Compound; Symmetry; System; Functional; Remark; Result
CoRu₂Nb; Pmm2, no. 25; -; PBEsol; -; average DOS within approximately ±0.2 eV of the Fermi level 1.098 states/eV per atom
MoWNbS₆; P3m1, no. 156; +3% [112̄0] uniaxial strain, lateral dimensions fixed; r2SCAN; -; average DOS within approximately ±0.2 eV of the Fermi level 0.301 states/eV per atom
Nb4Mo3Ir2; P-3m1; -; r²SCAN+rVV10; -; average DOS within approximately ±0.2 eV of the Fermi level 0.824 states/eV per atom
CuTlTe2; I-42d; -; HSE06; -; average DOS within approximately ±0.2 eV of the Fermi level 0.015 states/eV per atom
FeCe₂Ge₄; Amm2, no. 38; -; PBEsol; -; "average DOS within approximately ±0.2 eV of the Fermi level 1.456 states/eV per atom; spin polarization near the Fermi level -20.71 %; maximum local spin moment 0.918 μ_B"
TaCsBr₃; P6₃/mmc, no. 194; lattice parameters set to CsTaCl₃ values; HSE06; doubtful: the k-mesh, or the interpolation on it, may be too coarse; average DOS within approximately ±0.2 eV of the Fermi level 0.138 states/eV per atom
A15 Cr3Pt; Pm-3n; -; MN15-L; -; average DOS within approximately ±0.2 eV of the Fermi level 1.343 states/eV per atom
MoNb₄Zr₄; I4/mmm, no. 139; -; PBEsol; -; average DOS within approximately ±0.2 eV of the Fermi level 1.481 states/eV per atom
Zn₂CdBa; R3m, no. 160; -; OFR2; -; "average DOS within approximately ±0.2 eV of the Fermi level 0.747 states/eV per atom; mean Fermi velocity ⟨vF⟩ 4.178 10⁵ m/s"
Nb2Ti3N5; P-6m2; -; r2SCAN; -; "average DOS within approximately ±0.2 eV of the Fermi level 0.231 states/eV per atom; spin polarization near the Fermi level -61.07 %; maximum local spin moment 0.702 μ_B"
IrLa₄SeS₂; P2/m, no. 10; -; vdW-DF2; -; average DOS within approximately ±0.2 eV of the Fermi level 0.804 states/eV per atom
SnNi₆Ca₂C; R3̄m, no. 166; under biaxial strain of -1.2% in the (0001) plane; PBEsol; doubtful: the average over energy may be far from the value at the Fermi level itself, and can even change the other way; average DOS within approximately ±0.2 eV of the Fermi level 0.494 states/eV per atom
In₃Pd₂; P3̄m1, no. 164; under biaxial strain of +2.4% in the (0001) plane; HSE06; -; average DOS within approximately ±0.2 eV of the Fermi level 0.254 states/eV per atom
NiTi₃S₆; R3̄, no. 148; -3% axial strain in the [11̄00] direction; AM05; -; average DOS within approximately ±0.2 eV of the Fermi level 0.360 states/eV per atom
AmOCl (americium oxychloride); -; two-dimensional crystal; PBEsol; doubtful; "average DOS within approximately ±0.2 eV of the Fermi level 1.604 states/eV per atom; spin polarization near the Fermi level 100 %"
Al₂Ni₄Ir₂C; P4/mmm, no. 123; -; r2SCAN; -; average DOS within approximately ±0.2 eV of the Fermi level 0.224 states/eV per atom
Co₂BaSi; P6₃/mmc, no. 194; -; r2SCAN; -; "average DOS within approximately ±0.2 eV of the Fermi level 0.351 states/eV per atom; spin polarization near the Fermi level 5.95 %; maximum local spin moment 1.706 μ_B"
Fe₃WSi₂; P4/mmm, no. 123; 6 GPa; WC; -; average DOS within approximately ±0.2 eV of the Fermi level 0.509 states/eV per atom
Zn₅Pd₄Ru; P4/mmm, no. 123; -; r2SCAN; doubtful; average DOS within approximately ±0.2 eV of the Fermi level 0.474 states/eV per atom
Pt₄Mg₂B; Cmmm, no. 65; -; vdW-DF3-opt1; -; average DOS within approximately ±0.2 eV of the Fermi level 0.301 states/eV per atom
MoNb₆; C2/m, no. 12; -; PBEsol; -; average DOS within approximately ±0.2 eV of the Fermi level 1.204 states/eV per atom
Sc₂KRbP₂O; I4mm, no. 107; lattice parameters set to RbKSc₂As₂O values; BEEF-vdW; -; average DOS within approximately ±0.2 eV of the Fermi level 0.155 states/eV per atom
TaRh5; Cmmm; +1% biaxial strain in the (010) plane, other dimensions held; HSE06; -; "average DOS within approximately ±0.2 eV of the Fermi level 0.499 states/eV per atom; strain energy per atom 5.519 meV/atom; ⟨σ∥⟩ (tension positive) 6.099 GPa"
Ga₃Ni₄Mg; R3̄m, no. 166; 8 GPa; SCAN+rVV10; -; average DOS within approximately ±0.2 eV of the Fermi level 0.422 states/eV per atom